Computed values

crystal; symmetry; system; functional; remark; formation energy [eV]
ordered Hf0.5Ti0.5SeTe; P3m1; neutral Te_Se center (next to 3 Ti), 24-atom simulation cell, with respect to the elemental phases; DFT (LDA); doubtful: it includes the strain energy of another functional's geometry; 0.53
wurtzite tin carbide; -; neutral Sn_i center, 36-atom host supercell, C-rich regime; DFT-PBE; -; 7.14
MnSb2Se4; P-1; neutral Se vacancy (site 4 of 4), 28-atom cell, from the pure elements; DFT (LDA); "not the ground state; doubtful: it includes the strain energy of another functional's geometry"; 1.94
ordered W0.5Mo0.5N; Pmm2; neutral Va_N center (next to 2 Mo and 4 W), 32-atom simulation cell, with respect to the elemental phases; DFT-PBE; doubtful: it includes the strain energy of another functional's geometry; -0.04
ordered Ta0.5Nb0.5WSe4; Pmm2; neutral Nb_W center (site 1 of 2), 24-atom simulation cell, with respect to the elemental phases; rSCAN; doubtful: it includes the strain energy of another functional's geometry; -1.04
MoNbSe4; P-6m2; neutral Va_Nb center, 24-atom simulation cell, with respect to the elemental phases; DFT (LDA); doubtful: it includes the strain energy of another functional's geometry; 4.34
As2Be2Mg; P-3m1; neutral Va_Be center, 45-atom simulation cell, with respect to the elemental phases; DFT (LDA); -; 1.06
HfSnSi2O8; I-4m2; neutral Si vacancy (site 1 of 2), 36-atom cell, from the pure elements; MACE-MPA-0+D3(BJ) (machine-learned potential); -; 14.76